DFT results

Task: estimate the r2SCAN result for indium gallium zinc oxide (InGaZnO4) (R3m) (-1.5% biaxial strain in the (11-20) plane).
Answer: elastic strain energy 4.257 meV per atom and mean in-plane normal stress in the tension-positive convention -3.712 GPa

Task: estimate the PBEsol result for Ca2MnSbO6 (C2/m) (+1.2% shear strain between [001] and [010]) (remark: not the ground state; doubtful: the gap is so narrow that the bands may be inverted).
Answer: conduction-band effective mass 0.79 m0

Q: What does HSE06 give for FeCo4Pt6Ni intermetallic (Pmm2) (remark: doubtful: the cell isn't fully relaxed)?
A: The V/N is 14.1 A^3/atom.

Q: What does PBEsol+D3(BJ) give for SiC (P3m1) (+2% uniaxial strain along [1-100], other dimensions held)?
A: The directionally averaged hole effective mass (harmonic mean) is 0.561 m0.
Experimentally, unstrained SiC (phase not stated) has a hole mass of 1 m_e (mean value).

Task: estimate the vdW-DF2 result for Cu3AgGa5 (I-4m2) (remark: doubtful).
Answer: average DOS within approximately ±0.2 eV of the Fermi level 0.322 states/eV per atom

Q: What does HSE06+D3(BJ) give for C4H8N3O4As (P1) (remark: doubtful)?
A: The directionally averaged hole effective mass (harmonic mean) is 5.569 m0.

Task: estimate the r2SCAN result for ZrCoZn5 (P4/mmm) (-2.4% biaxial strain in the (001) plane, other dimensions held).
Answer: mean nearest-neighbour (NN) spacing 2.501 angstrom, shortest Co–neighbor distance in the first coordination shell 2.396 angstrom and largest Co–ligand distance in the first coordination shell 2.396 angstrom

Q: What does r2SCAN give for lead iridium bismuth oxide (Pb2IrBiO6) (R-3) (remark: without LO-TO splitting)?
A: The highest phonon wavenumber at q = 0 (without LO–TO splitting) is 633 cm-1.